DFT results

Q: What does HSE give for tetragonal CsAl2OF5 in I-4m2?
A: The net moment is 0.00 μB/atom.

Task: estimate the r2SCAN+rVV10 result for Li2B2S5 in Cmcm.
Answer: energy of formation -0.82 eV/atom